Computed values

According to the Bethe-Salpeter equation (on r2SCAN's bands, from G0W0's gap), YVO$_{4}$ (I4$_{1}$/amd) (gap: G0W0) has a calculated E$_{opt}$ (lowest bright exciton, QP gap from G0W0) of 4.23 eV.